DFT results

Compound, System, Method, ¹¹B quadrupolar coupling constant C_Q [MHz], η_EFG, Local spin population from Voronoi analysis [electrons]
hexagonal boron nitride, "N-vacancy pair (N_B–V_B), at the measured lattice, charge -2, spin 1/2, about C1 symmetry, nucleus: B with 3 N at 1.43 to 1.47 Å, 2.46 Å from the atom with the most spin", HSE06, 3.47, 0.25, 0.005